r²SCAN+D3(BJ) run on SnPtS₂Se₂ (space group P3̄m1, trigonal) finished: length of lattice vector a = 3.687 Å, length of lattice vector c = 11.46 Å, D_calc = 6.598 g/cm^3, mean NN distance = 2.541 Å, shortest Pt–neighbor distance in the first coordination shell = 2.504 Å, first-shell Pt bond distance (max.) = 2.504 Å